Computed values

r2SCAN meta-GGA predicts that the (101) facet of monoclinic ZnGaGeN3 (P21) has an ionization energy of 5.84 eV.
r2SCAN meta-GGA gives the (110) surface of Zn2GeSiAs4 (P2221) an ionization energy of 5.07 eV.
r2SCAN meta-GGA predicts that the (010) surface of Be2GeSiN4 (Pc) has an ionization energy of 5.71 eV.
r2SCAN meta-GGA gives the (001) facet of monoclinic lithium magnesium niobium oxide Li2MgNb4O8 (P2/m) an ionization energy of 1.47 eV.
r²SCAN+rVV10 predicts that the (100) facet of tetragonal BeS (beryllium sulphide) (P42/mnm) has an ionization energy of 6.74 eV.
r2SCAN meta-GGA predicts that the (100) facet of orthorhombic KCuO2 (potassium cuprate(III)) (Pmmm) has an ionization energy of 2.87 eV.
r²SCAN+rVV10 gives the (001) facet of monoclinic rubidium tin telluride Rb2SnTe4 (P21/m) an ionization energy of 4.37 eV.
r2SCAN meta-GGA gives the (100) facet of tetragonal lithium lanthanum gallium selenide Li2LaGaSe4 (I-42m) an ionization energy of 6.65 eV.